Calculated properties

W(110) (clean surface), reaction [S]* + MoF6 → F* + [S]MoF5* at a full inhibitor layer of butanethiol (bound by BuSH → C4H9* + S* + ½ H2; 2.7 per nm²), lateral cell area 1.48 nm², under 10 Pa of gas by transition-state theory on optB88-vdW//r²SCAN+rVV10 (remark: not checked against measurements; from a constrained structure, not a true saddle; the product can fall back, so it assumes a further step that takes 1 s; with estimated vibrations) => log10 of net reaction events per site per second at 250 °C, disregarding competing reactions -5.3, log10 of net reaction events per site per second at 400 °C, disregarding competing reactions -4.1, log10 of net reaction events per site per second at 550 °C, disregarding competing reactions -4.0
trigonal LiNbO3, indium replacing lithium by DD-RSH-CAM => zero-phonon line (ZPL) for hole capture at q = +1 5.12 eV, Franck-Condon shift dFC for capture of a hole by a center of charge +1 0.84 eV, average phonon energy for hole capture in charge state +1 95 meV, lower bound on the Huang–Rhys factor S for hole capture in charge state +1 8.8, classical hole capture barrier from the configuration coordinate diagram (initial charge +1) 5.46 eV, vertical emission energy for radiative hole capture by the +1 state 4.28 eV
gas-phase dissociation Fe(chd)(CO)2 → Fe(CO)2 + chd, chd: 1,3-cyclohexadiene by r²SCAN-D4//ωB97X-D3(BJ) (remark: not checked against measurements; a ground state's spin is unsure) => ΔE_diss(0 K) 2.71 eV
Si(110), with one H on each top Si atom, etch step (*Si)SiCl3 → *SiCl + SiCl2(g) (SiCl2 leaving; once the site has reacted with 2 HCl), 1.25 nm² cell by r²SCAN+rVV10 (remark: may include the relief of strain in an etched pit) => dipole moment change Δμz per cell (z pointing out of the surface, after minus before the step, any volatile product removed) 0.29 e Å
wurtzite GaN (#186), antimony replacing nitrogen, charge +1, spin 1/2, about C1 symmetry, nucleus: Ga with 3 N at 1.92 to 1.94 Å and 1 Sb at 2.41 Å, 2.41 Å from the atom with the most spin by HSE (remark: the isotropic part lacks core polarization) => gallium-69 contact hyperfine constant -39.5 MHz, anisotropic part (A∥ − a_iso)/2 of the ⁶⁹Ga hyperfine interaction 5.84 MHz
reaction Ru(dmbd)(CO)3* → Ru(CO)3* + dmbd* on Ru(0001) precovered with 7.5 H per nm², 1.59 nm² cell, dmbd: 2,3-dimethylbutadiene by harmonic transition-state theory on optB88-vdW//rev-vdW-DF2 (remark: the same calculation in rev-vdW-DF2 missed its lab check on clean surfaces' barriers; a ligand is bound by another atom than usual; DFT didn't follow the whole path; may be too fast, as any rise to the separated fragments isn't counted) => log10 of the forward rate constant in s⁻¹ at 200 °C -0.8, log10 of the forward rate constant in s⁻¹ at 300 °C 1.7, log10 of the forward rate constant in s⁻¹ at 400 °C 3.5
Cu (#225), W_Cu-N_i pair, periodic simulation cell of 108 sites by RPBE on rescaled r²SCAN geometries (remark: not checked against measurements) => Eb of the most stable configuration found (Eb > 0 for attraction) 1.413 eV
reaction MoH2(Cp)* → MoH(Cp)* + H* on Si-terminated Mo3Si(110) by RPBE//rev-vdW-DF2 (remark: this method puts whole depositions too far uphill) => reaction energy with each species adsorbed separately -0.04 eV
NO adlayer/ε-TaN(10-11) (N-terminated), slab area 1.12 × 10⁻¹⁴ cm² per cell by rev-vdW-DF2 => work function at a coverage of 0.9 per nm² 4.64 eV, average net Bader charge on each adsorbate at 0.9 nm^-2 -1.52 e, work function at a coverage of 1.8 per nm² 5.11 eV, average net Bader charge on each adsorbate at 1.8 nm^-2 -1.50 e, work function at a coverage of 2.7 per nm² 5.27 eV, average net Bader charge on each adsorbate at 2.7 nm^-2 -1.53 e
bare Ir(111), surface Ir atom (bonded to 9 Ir, and to N of the adsorbate; 0.1 Å above the adsorbate-free surface's top heavy atom) beside intact adsorbed pyridine, coverage 0.98 per nm² by PBEsol ΔSCF on r²SCAN+rVV10 geometries (remark: its lab check passed, but had no case like this) => EB(Ir 4f7/2) (EF = 0, calibrated to one experimental line) 60.52 eV, EB(Ir 4f7/2) − EB(substrate Ir 4f7/2) -0.28 eV
missing O atom near the interface of amorphous SiO2 with amorphous InGaZnO4, at a depth of 6.3 Å in amorphous InGaZnO4 from interface 2, with 2 In and 2 Zn nearest neighbors by HISS (remark: one site in one model; one charge is only metastable; the glass itself may hold the carrier; not converged with the cell's size; an unsure charge correction; a lower structure may be missing; the same calculation in HSE06 missed its lab check) => +2/0 trap level above the valence band edge of amorphous InGaZnO4 3.78 eV
amorphous 1:3:2 indium-gallium-zinc oxide, O atom (bonded to 2 Ga and 1 Zn; 2.67 Å from the defect) at interstitial H (charge -1; as H on metal; nearest metals Zn at 1.7 Å, Zn at 1.7 Å, Ga at 2.8 Å, Ga at 3.0 Å and Ga at 3.4 Å) by HSE06 on r²SCAN geometries (remark: such values missed their lab check; a learned potential made the glass; usually not the lowest form at this charge) => ¹⁷O NMR quadrupolar coupling parameter C_Q 6.31 MHz